Calculated properties

With HSE06 ΔSCF on r2SCAN+rVV10 geometries, we obtain for a C atom (in C10H24MoN3; bonded to 3 H and N; one of 2 alike) of the adsorbed product of the step O-H* + Mo(NtBu)2(NMe2)2 → O-Mo(NtBu)2(NMe2)* + HNMe2 on α-cristobalite SiO2(101) with 4.9 Q³ silanols/nm² (coverage 0.61 per nm²) (remark: its lab check passed, but had no case like this; the product may have lower forms) an EB(C 1s) (adsorbate-free surface E_vac = 0, calibrated to one experimental line) of 291.25 eV.